formula, case, theory, remark, "surface stress σs parallel to the 9.17 Å side of the cell (+ tensile, − compressive) [N/m]", "τ⊥ (surface stress normal to the 9.17 Å cell edge, tension positive) [N/m]", surface shear stress magnitude along the 9.17 Å cell vector [N/m]
"free-standing TiO2 in the rutile structure (P42/mnm, (101) slab, thickness = 6 cation layers)", "2×1, N-substituted faces, 1 × (2 N in place of 3 O) on each side per 50 Å² cell", r2SCAN+rVV10, not checked against measurements, -3.84, -0.80, 0.59